First-principles data

According to r2SCAN+rVV10, tetrakis(dimethylamido)molybdenum adsorbed on a full inhibitor layer of (dimethylamino)trimethylsilane (bound by SiMe3(NMe2) + H* → SiC3H9* + C2H7N; 2.8 per nm²) on amorphous SiO2 surface with an OH density of 4.1 nm⁻² (1.45 nm² supercell) (remark: not checked against measurements; one patch of a glass that a learned potential made; the slab has a lower form) has an adsorption energy of the intact molecule, negative when bound of -0.50 eV.